When a sheet of ZrSnS4 is calculated with GGA-PBE (remark: doubtful: the gap is so narrow that the bands may be inverted), the hole mass (harmonic mean over directions) is 0.342 m_e.
We ran PET-OMat-S (machine-learned potential) on HfMoN2 (space group P-6m2) and found that its formation energy is -0.89 eV per atom.
We ran r²SCAN on TiMoCN (space group P3m1) (+1% uniaxial strain along [1-100]) and found that its density of states within about 0.2 eV of the Fermi level is 0.345 states/eV per atom.
When a two-dimensional structure of ordered SnS1.5Se0.5 is calculated with rSCAN (remark: doubtful), the ionization energy is 6.59 eV.